{"compound": "monoclinic gallia", "system": "nearest-neighbor Li_Ga–F_O pair, charge +1, spin 1, on the Ga site with 4 O at a mean 1.84 Å and the O site with 3 Ga at a mean 1.91 Å, about Cs symmetry, nucleus: Ga with 4 O at 1.83 to 1.86 Å, 3.31 Å from the atom with the most spin, mean of 2 alike", "method": "PBEsol on HSE06 geometries", "e²qQ/h for ⁶⁹Ga [MHz]": 17.3, "local spin population from Voronoi analysis [electrons]": -0.001}